Simulation summary

rev-vdW-DF2 on r2SCAN+rVV10 geometries predicts that the reaction Ta-O + H2O → Ta-OH + H-O of one molecule with one Ta-O bond in Ta<sub>2</sub>O<sub>5</sub> in the amorphous state (at one 1.92 Å bond picked for a low product, with the attacked Ta bonded to 6 O, and the leaving O to 2 Ta at an angle of 143° to the bond) (remark: not checked against measurements; a learned potential made the glass; other bonds change too; the search is unsure in glasses with a metal) has a reactant complex energy with respect to the isolated molecule and the empty glass of -0.74 eV.
r2SCAN+rVV10 gives a Zr atom (bonded to 4 Cl, and to 2 O of the surface) of intact adsorbed ZrCl4 on Si(100)-(2×1) with one OH and one H coadsorbed on each dimer in a non-alternating arrangement along the row (coverage 0.85 per nm²) a d<sub>min</sub>(Zr–Cl) of 2.36 Å, a largest bonded Zr–Cl distance of 2.40 Å, a shortest adsorbate–surface Zr–O distance of 2.39 Å, a distance from Zr to the farthest surface O atom bonded to it of 2.42 Å and a z coordinate relative to the highest non-hydrogen atom of the slab without adsorbate of 1.5 Å.
r2SCAN-D4//ωB97X-D3(BJ) predicts that the gas-phase dissociative ionization e⁻ + GeCl3(SMe) → GeCl3⁺ + SMe + 2 e⁻ (remark: not checked against measurements) has a thermochemical threshold E<sub>th</sub>(0 K) of 11.47 eV.
r2SCAN+rVV10 predicts that monoclinic (P21/c) HfO2 with Sr on 3.12% of the cation sites and compensating vacancies on 1.56% of the O sites (clamped to the polar phase's (001) plane at -3% biaxial strain, in its own lowest orientation, one quasi-random Hf31SrO63 cell) has an average Bader charge per Sr atom of 1.58 e, an average Bader charge per Hf atom of 2.70 e and an average Bader charge per O atom of -1.36 e.
HSE06 predicts that the iron interstitial (Fe<sub>i</sub>) in beta-trisilicon tetranitride (P6<sub>3</sub>/m, hexagonal) (net spin 2 μB at charge 0 and 3 μB at charge -1, in a metastable form at charge 0) (remark: a lower electronic state was found) has a configuration coordinate displacement ΔQ for the 0/-1 transition of 4.14 amu^½ Å and a ΔR<sub>max</sub> between charge states 0 and -1 of 0.47 Å.
PBE0-D3(BJ)//ωB97X-D3(BJ) predicts that the gas-phase dissociation Ge(OH)(dmap) → Ge(dmap) + OH (dmap: 1-dimethylamino-2-propoxo) (remark: not checked against measurements) has a bond dissociation energy at 0 K of 4.23 eV.
rev-vdW-DF2//r2SCAN+rVV10 gives octylphosphonic acid adsorbed on bare W(110) (1.48 nm² cell) (remark: this method missed its lab check on desorption; crowded by its periodic images) an adsorption energy for molecular (undissociated) adsorption, negative if favourable of -2.14 eV.
rev-vdW-DF2//r2SCAN+rVV10 gives the reaction AsH3(g) → AsH2* + H* (dissociative adsorption) at the two atoms of one dimer (bare Ge and bare Ge) on clean Si0.5Ge0.5(001)-2×1, strained to the lattice of Si (−2.0%) (2.36 nm² cell) (remark: r2SCAN+rVV10 missed its lab check on barriers; one random arrangement of the alloy) an E<sub>a</sub> from the adsorbed state of 0.81 eV, a relative energy of the transition state (zero = separated reactants) of 0.14 eV and a ΔE‡_rev of 1.53 eV.
TASK predicts that H_i near the interface of nitrided SiO<sub>2</sub> with polar-face 4H-SiC (1.9 Å into the amorphous SiO2 from interface 1, the Si face, (0001), of 4H-SiC against nitrided SiO2, bonded to 1 N at charge +1, bonded to 1 Si at charge -1) (remark: one site in one model; the same calculation in HSE06 missed its lab check) has an effective U for charge state 0 of -3.03 eV.
ωB97M-V//ωB97X-D3(BJ) predicts that the gas-phase reaction CuCl + H<sub>2</sub>O<sub>2</sub> → Cu(OOH) + HCl (remark: this method missed its lab check on transition metals' reaction enthalpies) has a heat of reaction ΔH at 298 K of 116.4 kJ/mol, a ΔG of reaction at 100 °C and 1 bar of 113.9 kJ/mol, a ΔG of reaction at 200 °C and 1 bar of 113.1 kJ/mol, a ΔG of reaction at 300 °C and 1 bar of 112.1 kJ/mol and a ΔG of reaction at 400 °C and 1 bar of 111.0 kJ/mol.
scalar-relativistic CCSD(T) predicts that a free pair of neutral fluorine and barium atoms (lowest electronic state found, relative to the separate atoms) (remark: not checked against measurements) has an interaction potential at an internuclear distance of 0.6 Å of 557.9 eV, an interaction potential at an internuclear distance of 0.7 Å of 344.6 eV, an interaction potential at an internuclear distance of 0.8 Å of 211.3 eV, an interaction potential at an internuclear distance of 0.9 Å of 125.9 eV, an interaction potential at an internuclear distance of 1 Å of 74.21 eV and an interaction potential at an internuclear distance of 1.1 Å of 43.45 eV.
r2SCAN+rVV10 gives the band of the O-H stretch of OH bonded to two Hf (one mode per cell) at the reacting site before the step O-H* + O-HfCl3* → (O)2HfCl2* + HCl (earlier: HfCl4 binds at O-H and loses Cl as HCl) on hydroxylated (-111) surface of monoclinic HfO<sub>2</sub> with 2.3 terminal OH/nm² and 2.3 bridging OH/nm² (1.3 nm² cell) (remark: not checked against measurements) an out-of-plane IR intensity per cell of 1.9 km/mol.
PBEsol ΔSCF on r2SCAN+rVV10 geometries predicts that a C atom (in C10H8Ru; bonded to H, 2 C and Ru; C-C 1.42 to 1.45 Å, C-Ru 2.21 Å; one of 4 alike) of reacted RuCp2 (split into C10H8Ru (on Ir) and 2 × H (on Ir)) on bare Ir(111) (coverage 0.98 per nm²) (remark: its lab check passed, but had no case like this; other products may be lower) has a C 1s binding energy (referenced to the Fermi level, calibrated to one measured line) of 284.48 eV.
ωB97M-V/SMD//B3LYP-D4 with no outer waters predicts that the aqueous conversion of [Zn(C5H8NO2)(H2O)4]⁺ (octahedral, singlet, ligand bound by 1 amine N and 1 carboxyl O) to [Zn(C5H8NO2)(H2O)2]⁺ (tetrahedral, singlet, ligand bound by 1 amine N and 1 carboxyl O) (balanced by liquid water; ligand, in any protonation state: L-prolinate) (remark: not checked against measurements) has a standard Gibbs free energy change at 25 °C of 18.5 kJ/mol.
rev-vdW-DF2//r2SCAN+rVV10 predicts that the reaction O-H* + Ru(EtCp)2 → O-Ru(EtCp)* + EtCpH (Ru(EtCp)2 = bis(ethylcyclopentadienyl)ruthenium) at a full inhibitor layer of acetic acid (bound by AcOH + OH* → C2H3O2* + H2O; 5.4 per nm²), less one molecule per cell, on amorphous Al<sub>2</sub>O<sub>3</sub> with 7.2×10¹⁴ OH/cm² (1.11 nm² cell) (remark: not checked against measurements; from a constrained structure, not a true saddle; one patch of a glass that a learned potential made; the reference layer relaxed to a lower form; the slab has a lower form) has a ΔE<sub>TS</sub> (vs. separated reactants) of 1.90 eV, an activation barrier relative to the adsorbed state of 2.70 eV and an E<sub>TS</sub>(inhibited) − E<sub>TS</sub>(uninhibited), each at its best site of 0.96 eV.
LAK + Boltzmann transport predicts that N-adsorbed fcc Al(111), 1 N atom per simulation cell (111 Å² surface cell) (remark: the same calculation in r2SCAN missed its lab check) has a surface diffuseness 1 − p (0 = fully specular) of 0.705, a surface-scattering contribution to the resistivity–thickness product per surface, thick-film limit of 6.81 μΩ cm nm, a diffuse scattering cross section per defect of 25.1 Å² and an increase in ρt over the clean surface, normalized to 1 defect per nm² of 2.42 μΩ cm nm.
scalar-relativistic r2SCAN predicts that a free pair of neutral indium and lead atoms (lowest electronic state found, spin-unrestricted) has a total spin squared ⟨S²⟩ at an interatomic distance of 0.4 Å of 0.79, a total spin squared ⟨S²⟩ at an interatomic distance of 0.45 Å of 0.76, a total spin squared ⟨S²⟩ at an interatomic distance of 0.5 Å of 0.75, a total spin squared ⟨S²⟩ at an interatomic distance of 0.6 Å of 3.76, a total spin squared ⟨S²⟩ at an interatomic distance of 0.7 Å of 0.76 and a total spin squared ⟨S²⟩ at an interatomic distance of 0.8 Å of 0.75.
B2GP-PLYP-D3(BJ)//ωB97X-D3(BJ) predicts that the gas-phase dissociative electron attachment e⁻ + SbCl2(OMe) → SbCl(OMe) + Cl⁻ (remark: not checked against measurements) has a thermochemical threshold E<sub>th</sub>(0 K) of 0.02 eV.
HSE06 on r2SCAN+rVV10 geometries gives Sr<sub>3</sub>Ti<sub>2</sub>O<sub>7</sub>:Zr (Ruddlesden-Popper structure, 2 Zr in place of Ti per 2 f.u.) (lowest arrangement found, stress-free, space group P21/m) (remark: not checked against measurements; its symmetry isn't settled) a theoretical E<sub>g</sub> of 4.2 eV.
rev-vdW-DF2 predicts that cyclo[CCHCHCHCH] adsorbed on Al/Sc-terminated Al3Sc(111) precovered with 13.8 Al per nm² (1.16 nm² cell) (remark: this method missed its lab check on clean surfaces) has a formation energy referenced to gas-phase CH<sub>4</sub> and H<sub>2</sub> of 5.52 eV and a ΔΔE_ads vs. clean surface (positive = weaker binding) of 0.63 eV.
RPBE//PBE0-D3(BJ) predicts that the gas-phase reaction WOCl4 → WOCl3 + Cl has a ΔH<sub>rxn</sub> at 298 K of 277.8 kJ/mol.
HSE06 (relaxed in HSE06) predicts that F on O's site in amorphous In-Ga-Zn oxide (In:Ga:Zn = 1:3:6) (mean over sites) (remark: a learned potential made the glass; not checked against measurements) has an incorporation energy of ½F<sub>2</sub> into the O vacancy (initial charge 0, final charge +1, Fermi energy at the CBM, negative if exothermic) of -4.09 eV and an incorporation energy of ½F<sub>2</sub> into the O vacancy (initial charge +2, final charge +1, Fermi energy at the CBM, negative if exothermic) of -4.61 eV.
HSE06 predicts that interstitial P in C (Fd-3m) (with the pure elements as reservoirs) (remark: a lower state may be missing; not checked against measurements) has a midgap formation energy of 14.79 eV, a stable charge state q at midgap E<sub>F</sub> of 0.00 e, a defect formation energy ΔH<sub>D</sub>,q (q = +1, E<sub>F</sub> = E<sub>V</sub>) of 13.21 eV, a defect formation energy ΔH<sub>D</sub>,q (q = 0, E<sub>F</sub> = E<sub>V</sub>) of 14.79 eV and a defect formation energy ΔH<sub>D</sub>,q (q = -1, E<sub>F</sub> = E<sub>V</sub>) of 18.90 eV.
r2SCAN predicts that S incorporated on the Si sublattice where Si-terminated CoSi<sub>2</sub>(111) meets Ta-terminated WC-type TaN(0001) in a coincidence lattice (one solute atom per 0.86 nm², matched at 7:12 surface cells, rotated by 10.9°, TaN strained by -2.2% and -2.2%) (remark: this method missed its lab check; an idealized interface, with no sites tried inside the TaN; the conductor would break within itself first) has a change in ideal work of separation per segregant atom, Rice-Wang thermodynamic model, segregant on the TaN fracture surface (negative if embrittling) of -2.21 eV and a solute-induced change in the work of separation per unit area, with the solute left on the TaN fracture surface of -0.41 J m-2.